First-principles data

r2SCAN with HSE06 band edges predicts that holmium replacing calcium (Ho(Ca)) in monoclinic CaLaGa3S7 [P2_1] (remark: 4f levels left out) has a transition level above valence band (+1/-1) of 2.71 eV and a transition level below conduction band (+1/-1) of 0.62 eV.
r2SCAN with HSE06 band edges gives magnesium replacing lanthanum (Mg(La)) in tetragonal BaLa2PdO5 [P4/mbm] (remark: further charges may be stable) a transition level above valence band (0/-1) of 0.67 eV and a transition level below conduction band (0/-1) of 3.60 eV.
DD-RSH-CAM gives a zirconium-on-magnesium antisite defect (Zr(Mg)) in cubic Mg6ZrO8 [Fm-3m] (remark: The perfect crystal gains by a distortion that a defect or a carrier set off in another calculation, so it is probably unstable at 0 K, and these numbers are for the undistorted form) a transition level above valence band (+2/+1) of 5.98 eV, a transition level below conduction band (+2/+1) of 2.14 eV, a transition level above valence band (+1/0) of 6.43 eV, a transition level below conduction band (+1/0) of 1.70 eV, a transition level above valence band (0/-1) of 6.97 eV and a transition level below conduction band (0/-1) of 1.16 eV.
r2SCAN with HSE06 band edges gives vanadium replacing lithium in antifluorite Li2O a transition level above valence band (+1/0) of 4.73 eV, a transition level below conduction band (+1/0) of 1.93 eV, a transition level above valence band (0/-1) of 5.76 eV and a transition level below conduction band (0/-1) of 0.90 eV.